DFT results

formula & symmetry & system & functional & result \\
\hline
O3 Sr1 & Aea2 & - & WC & lowest optical phonon frequency at Γ (imaginary shown as negative) 61.56 cm-1 \\
Hf2ZrTi3N6 & C2/m & at 9 GPa & HSEsol+SOC & V/N 10.0 Å³ per atom \\